Compound, Space group, System, Functional, RPBE adsorption energy of H [eV]
Hf7Pd35Te12, Cmmm, (0 1 0) surface plane, RPBE, 0.76